{"formula": "RbCo₂F₆ (rubidium cobalt fluoride)", "sg": "C2/m, #12", "xc": "r²SCAN+U", "per-atom electron population of the occupied Rb(4p) states": 6.0, "Rb 4p-band center vs. VBM (occupied states) [eV]": -8.63, "per-atom electron population of the occupied Co(3d) states": 6.9, "Co 3d-band center vs. VBM (occupied states) [eV]": -4.16, "per-atom electron population of the occupied F(2p) states": 5.7, "F 2p-band center vs. VBM (occupied states) [eV]": -3.93}
{"formula": "DyMoNa₂O₈P", "sg": "Ibca, #73", "xc": "r²SCAN", "per-atom electron population of the occupied O(2p) states": 4.9, "O 2p-band center vs. VBM (occupied states) [eV]": -1.85}
{"formula": "Sr-La-In compound SrLaIn₄", "sg": "F-43m, #216", "xc": "r²SCAN", "per-atom electron population of the occupied La(5d) states": 2.3, "occupied La 5d band centre relative to EF [eV]": -1.71, "per-atom electron population of the occupied La(4f) states": 0.1, "occupied La 4f band centre relative to EF [eV]": -1.12, "per-atom electron population of the occupied In(5s) states": 1.1, "occupied In 5s band centre relative to EF [eV]": -5.48}
{"formula": "Sc-Ni-Pd compound Sc₃NiPd₂", "sg": "P4/mmm, #123", "xc": "r²SCAN", "per-atom electron population of the occupied Sc(3d) states": 1.8, "occupied Sc 3d band centre relative to EF [eV]": -2.36, "per-atom electron population of the occupied Ni(3d) states": 8.9, "occupied Ni 3d band centre relative to EF [eV]": -2.11, "per-atom electron population of the occupied Pd(4d) states": 9.3, "occupied Pd 4d band centre relative to EF [eV]": -3.72}
{"formula": "Hf-Pd-Zn compound HfPdZn", "sg": "P-62m, #189", "xc": "r²SCAN", "per-atom electron population of the occupied Hf(5d) states": 3.2, "occupied Hf 5d band centre relative to EF [eV]": -2.47, "per-atom electron population of the occupied Pd(4d) states": 9.2, "occupied Pd 4d band centre relative to EF [eV]": -4.01, "per-atom electron population of the occupied Zn(3d) states": 9.9, "occupied Zn 3d band centre relative to EF [eV]": -7.33}
{"formula": "CuFS", "sg": "P-1, #2", "xc": "r²SCAN", "per-atom electron population of the occupied Cu(3d) states": 9.4, "occupied Cu 3d band centre relative to EF [eV]": -2.39, "per-atom electron population of the occupied S(3p) states": 4.1, "occupied S 3p band centre relative to EF [eV]": -4.47, "per-atom electron population of the occupied F(2p) states": 5.7, "occupied F 2p band centre relative to EF [eV]": -4.66}
{"formula": "Rb₃La₂PaSe₆ (rubidium lanthanum protactinium selenide)", "sg": "C2/m, #12", "xc": "r²SCAN+rVV10", "per-atom electron population of the occupied Rb(4p) states": 6.0, "occupied Rb 4p band centre relative to EF [eV]": -12.72, "per-atom electron population of the occupied La(5d) states": 1.8, "per-atom electron population of the occupied La(4f) states": 0.2, "occupied La 4f band centre relative to EF [eV]": -3.26, "per-atom electron population of the occupied Pa(6d) states": 2.2}
{"formula": "NbMnGaC (niobium manganese gallium carbide)", "sg": "P-3m1, #164", "xc": "r²SCAN", "per-atom electron population of the occupied Nb(4d) states": 4.1, "occupied Nb 4d band centre relative to EF [eV]": -3.41, "per-atom electron population of the occupied Mn(3d) states": 5.6, "occupied Mn 3d band centre relative to EF [eV]": -2.93, "per-atom electron population of the occupied Ga(4s) states": 1.2, "occupied Ga 4s band centre relative to EF [eV]": -6.60}